monoclinic HfO$_{2}$ (#14), nearest-neighbor Ti$_{\mathrm{Hf}}$–V$_{\mathrm{O}}$ pair, charge -1, spin 1/2, on the O site with 3 Hf at a mean 2.08 Å, about C1 symmetry, nucleus: Ti with 6 O at 2.04 to 2.41 Å, part of the defect and with the most spin by DD-PBE0 on HSE06 geometries (remark: transition-metal guests' couplings missed their lab check; the orbital term is left out, and may be large) => ⁴⁷Ti anisotropic hyperfine coupling b (A∥ = a + 2b) 15.1 MHz
rutile TiO$_{2}$ (#136), V$_{\mathrm{O}}$, charge 0, spin 1, about C1 symmetry, nucleus: Ti with 6 O at 2.00 to 2.03 Å, with the most spin by r²SCAN on HSE06 geometries (remark: hardly checked against measurements for such a metal; the orbital term is left out, and may be large; in a test radical the isotropic part was over 25% off the all-electron value) => ⁴⁷Ti anisotropic hyperfine coupling b (A∥ = a + 2b) 4.05 MHz